Zr₃Co(021) (Cmcm), spin polarisation off; PBEsol; work function 3.2 eV
HfCrP(101) (Pnma); r²SCAN; work function 3.6 eV
Ta₂Co₃Ni(011̄5) (R3̄m); r²SCAN; work function 4.6 eV
Cu3Co3Se8 (R-3m), (10-14) surface, no spin; r²SCAN; work function 5.3 eV
Hf₂₀Zr₆CoC₂₇(100) (Fm3̄m), spin polarisation off; r²SCAN; work function 4.2 eV
IrCuZn₃(311) (Cmmm); r²SCAN; work function 4.6 eV
epsilon′-iron monohydride(101̄0); r²SCAN; work function 4.7 eV
Cr3TeSe2 (R-3m), (01-12) surface; r²SCAN+rVV10; work function 4.6 eV